DFT results

Within PBEsol, Ta2NbGe6 (C222) (+2% biaxial strain in the (010) plane) is found to have an electronic DOS in a window of about ±0.2 eV centered on the Fermi energy of 0.404 states/eV per atom, a strain energy per atom of 14.47 meV atom⁻¹ and an average in-plane stress (tensile positive) of 7.292 GPa. Within PBE, MgHgZn2 (Fm-3m) (on the lattice of MgAuZn2) is found to have an electronic DOS in a window of about ±0.2 eV centered on the Fermi energy of 0.285 states/eV per atom and an average electron speed at the Fermi level of 11.92 10⁵ m/s. Within PBE, a 2D sheet of BiSnSbTe4 is found to have a conduction band minimum below the vacuum level of 4.35 eV. Within PBEsol, a 2D sheet of MoWTaS6 (biaxially strained in plane by +2.4%) is found to have a work function Φ of 5.84 eV. Within PBE+U, monoclinic V4Co2O13 (C2/m, no. 12) is found to have an a-axis lattice constant of 11.56 Å, a cell parameter along the b axis of 3.734 Å, a c lattice constant of 11.22 Å and a β (conventional cell) of 100.1 °. Within vdW-DF-C09, VNiSi (P-62m) (remark: not the ground state; doubtful: it includes the strain energy of another functional's geometry) is found to have an E_form of -0.57 eV atom⁻¹. wurtzite indium nitride was studied in revPBE, where its E_form equals 0.08 eV atom⁻¹. Experiment gives it a formation enthalpy of -4.2 kcal/mol, or -0.0911 eV/atom (298 K). Within PBE, a 2D sheet of tantalum diselenide (uniaxial ε = -0.75% along the shortest lattice translation) is found to have a work function Φ of 5.38 eV. trigonal ordered CrW0.5Mo0.5N2 (P3m1, no. 156) ((0001) plane strained biaxially by +1.6%) was studied in LDA, where its electronic DOS in a window of about ±0.4 eV centered on the Fermi energy equals 0.571 states/eV per atom, its strain energy per atom equals 10.90 meV atom⁻¹ and its average in-plane stress (tensile positive) equals 11.97 GPa. Within PBEsol, MgZnO2 (P3m1) (+1.5% biaxial strain in the (0001) plane) is found to have an a-axis lattice constant of 3.279 Å, a c lattice constant of 15.60 Å, a ρ of 4.173 g cm⁻³, a ⟨d_NN⟩ of 1.982 Å, a shortest Zn–X distance (X in the first shell) of 1.978 Å and a distance from zinc to the furthest atom in its first coordination sphere of 1.995 Å. Ga2InBi3 (P-3m1) was studied in PET-OMAD-S (machine-learned potential), where its cell volume per atom equals 26.8 A^3/atom. trigonal Ga3P2As (P3m1, no. 156) (+2.25% uniaxial deformation along [0001]) was studied in LDA (remark: without LO-TO splitting), where its highest phonon wavenumber at q = 0 (without LO–TO splitting) equals 361 cm^-1.